Computed values

Crystal & Space group & Case & Theory & Remark & Formation energy relative to the most stable O site in the extreme Ni-rich limit, where a native defect has zero formation energy [eV] & Formation energy relative to the most stable O site in the extreme Al-rich limit, where a native defect has zero formation energy [eV] & E$_{f}$ − E$_{f}$,min for O sites at mid-range chemical potentials [eV] \\
\hline
Ni2Al3 & P-3m1 & off-center O on Ni's site & PBEsol & not checked against measurements & 0.00 & 0.00 & 0.00 \\